Formula & Space group & Functional & Volume [Å³/atom] \\
\hline
Sc$_6$Se$_2$TeS$_3$ & C2, no. 5 & DFT-PBEsol & 19.2 \\